HoCoFeCl7 (P-1) by r²SCAN+U+rVV10 → density 3.44 g/cm3, energy relative to competing phases 77 meV/atom
CsFe3V2O10 (R3) by r²SCAN+U → density 3.74 g/cm3, energy relative to competing phases 75 meV/atom
La2Fe2GaGe2Si (P1) by r2SCAN → density 6.63 g/cm3, energy relative to competing phases 58 meV/atom, cohesive energy of the solid 4.65 eV per atom, N(EF) 0.36 per eV per atom
Sc3Co2Pd4Sn3 (I4/mmm) by LDA → density 9.12 g/cm3, energy relative to competing phases 11 meV/atom, N(EF) 0.44 per eV per atom
Ag2TaSbO6 (Imm2) by r2SCAN → density 7.35 g/cm3, cohesive energy of the solid 5.00 eV per atom
cubic perovskite SrSiO3 by r2SCAN → density 5.55 g/cm3, energy relative to competing phases 278 meV/atom, cohesive energy of the solid 5.99 eV per atom; vs measured: SrSiO3 (monoclinic, C2/c): density 3.65 g/cm³
SrZrO3 (P63/mmc) by r2SCAN → density 4.81 g/cm3; vs measured: SrZrO3 (Pnma): density 5.48 g/cm³
MgPo (F-43m) by r2SCAN → density 5.25 g/cm3, energy relative to competing phases -402 meV/atom, cohesive energy of the solid 2.72 eV per atom; vs measured: MgPo (NiAs type, P63/mmc): density 6.7 g/cm³ (calculated from lattice parameters)
RuO3 (P21) by r²SCAN+rVV10 → density 4.23 g/cm3, energy relative to competing phases 207 meV/atom, cohesive energy of the solid 4.55 eV per atom
Li8TiAl7Si8 (F-43m) by r2SCAN → density 2.05 g/cm3, energy relative to competing phases 82 meV/atom, cohesive energy of the solid 3.54 eV per atom, N(EF) 0.15 per eV per atom
RbCuCoO2 (Fmmm) by r²SCAN+U → density 4.53 g/cm3, energy relative to competing phases 71 meV/atom
Ni6Ir (C2) by r2SCAN → density 11.55 g/cm3, energy relative to competing phases 0 meV/atom, cohesive energy of the solid 5.01 eV per atom, N(EF) 0.92 per eV per atom
HfRh (Cmcm), non-spin-polarized by r2SCAN → density 13.32 g/cm3, cohesive energy of the solid 6.80 eV per atom, N(EF) 0.531 per eV per atom
Rh3Te4 (R-3), non-spin-polarized by r²SCAN+rVV10 → density 8.19 g/cm3, cohesive energy of the solid 4.27 eV per atom, N(EF) 0.475 per eV per atom
Co2Be9Si (P-4m2) by r2SCAN → density 3.90 g/cm3, energy relative to competing phases -59 meV/atom, cohesive energy of the solid 4.25 eV per atom
MnAl3Ge (P1) by r2SCAN → density 4.50 g/cm3, energy relative to competing phases 177 meV/atom, cohesive energy of the solid 3.58 eV per atom, N(EF) 0.38 per eV per atom